Calculations on the (010) RuCoCu<sub>2</sub>Al<sub>5</sub> surface [Imm2] (6.2-Å-thick slab) with PBEsol+DMFT yield a maximum PM-phase persistent d-shell moment of 0.474 μ_B, a maximum instantaneous local moment of a d shell of 1.501 μ_B and a QP mass enhancement of 1.332.

With DFT-HSE06, we obtain for the (001) surface of perovskite YGaO3 [Pnma] (7.9 Å film) a computed band gap E<sub>g</sub> of 4.3 eV.